Calculated properties

the gas-phase dissociative electron attachment e⁻ + RuH2F → RuH2⁻ + F / B2GP-PLYP-D3(BJ)//ωB97X-D3(BJ) (remark: not checked against measurements; a species has a lower, rearranged form) / 0 K thermochemical threshold energy 3.12 eV
conversion of adsorbed MoBr4 and adsorbed SiI3 into adsorbed MoBr3 and adsorbed SiBrI3 on Si-terminated Mo3Si(110) / optB88-vdW//rev-vdW-DF2 (remark: this method puts whole depositions too far uphill) / reaction energy at infinite separation of the adsorbed species -0.14 eV